We ran r²SCAN on an oxygen–lanthanum defect pair (Oᵢ–La_Al) in sapphire (Al₂O₃) (charge 0, C1 symmetry, local vibrational mode: the 2nd highest of 2, mainly a stretch of Al-O) (remark: its lab check passed, but had no case like this; may lie within the host's longitudinal optical band) and found that its harm. freq. is 907 cm^-1 and its harmonic vibrational frequency with ¹⁸O substituted for ¹⁶O at the defect O atom is 901 cm^-1.
When cleavage of the Si–O bond in Si(CH₃)(OH)₂-OSiH₃, a molecular model of low-k organosilicate glass, by the HF₂⁻ ion in water (2 further explicit waters, etchant at 1 mol/L, associative path) is calculated with ωB97M-V/C-PCM//B3LYP-D4 (remark: this method missed its lab check), the ΔG‡ at 25 °C (maximum rise in G from the reactants or any prior minimum) is 57.4 kJ/mol and the log10 of the Eyring rate constant per bond (s⁻¹) at 25 °C and 1 M etchant is 2.7.
When the reaction SbH3(g) → SbH2* + H* (dissociative adsorption) at two neighbouring atoms of a step's edge (bare Si and bare Si) on otherwise H-saturated Si(001)(2×1) containing SB steps without rebonding (4.73 nm² cell) is calculated with r2SCAN+rVV10 (remark: not checked against measurements), the E_rxn (product vs. separated reactants) is -2.71 eV.
We ran DD-PBE0 on HSE06 geometries on Ta on Zr's site next to Y on Zr's site in monoclinic ZrO2 (P21/c) (charge +1, spin 1/2, about C1 symmetry, nucleus: Y with 7 O at 2.18 to 2.36 Å, part of the defect, 2.36 Å from the atom with the most spin) (remark: the isotropic part lacks core polarization) and found that its ⁸⁹Y Fermi contact coupling a_iso is 3.22 MHz and its A_dip(⁸⁹Y) (A∥ = A_iso + 2A_dip) is 0.11 MHz.
We ran RPBE on a regular Hf-O bond near the interface of monoclinic HfO₂(001) on amorphous SiO₂ (0.1 Å into the monoclinic HfO2 from interface 2, total charge 0, reaction: among the atoms of Hf-O + H2, a step that breaks Si-O and H-H and forms Si-H, Si-O and O-H) (remark: one path at one site in one model; not checked against measurements) and found that its energy of the initial state with respect to the neutral site plus free H₂ is 0.19 eV and its formation energy of the final state from the neutral site and gas-phase H₂ is 1.58 eV.
When the metathesis reaction WH(O)Cl₃ + SiH₄ → WH₂(O)Cl₂ + SiH₃Cl in the gas phase is calculated with CCSD(T)//ωB97X-D3(BJ) (ωB97X-V for some structures) (remark: not checked against measurements; part of the path wasn't followed, so the barrier may be higher; its basis overbinds saddles with such heavy atoms, so the barrier is probably too low), the Δ‡H at 298 K (singlet PES, referenced to separated reactants) is 65.5 kJ/mol.
We ran r2SCAN+rVV10 on the reaction Sc(SCH3)* + 2 F* → Sc vacancy + ScF2(SCH3)(g) at a top Sc atom (originally bonded to 5 F) on ScF₃(100) at its fivefold site (1.62 nm² cell) (remark: not checked against measurements; includes a rearrangement of the surface; the vacancy's form may be peculiar to r2SCAN+rVV10) and found that its E_des(etch product) is 5.78 eV.
We ran r²SCAN on an O vacancy near the interface of Si2N2O on Si(001) (4.0 Å into the amorphous Si2N2O from interface 1, at a site bonded to 2 Si) (remark: one site in one model; one charge is only metastable; the same calculation in HSE06 missed its lab check) and found that its ε(+2/+1) − E_VBM, Si is -0.07 eV, its ε(+2/0) − E_VBM, Si is -0.75 eV and its ε(+1/0) − E_VBM, Si is -1.44 eV.